First-principles data

Task: estimate the LAK on r2SCAN geometries result for a Zn atom (bonded to 5 O; 2.75 Å from the defect) at interstitial H (charge -1; as a hydroxyl; nearest metals Zn at 2.4 Å, In at 2.7 Å, Zn at 2.8 Å, In at 2.9 Å and In at 2.9 Å) in amorphous InGaZnO4 of low density (5.24 g/cm³) (remark: such values missed their lab check; a learned potential made the glass; it may ionize in a larger cell; metals trap two of the electrons, and in HSE06 such forms are almost never as stable as charge +1).
Answer: QCC C_Q for Zn-67 17.0 MHz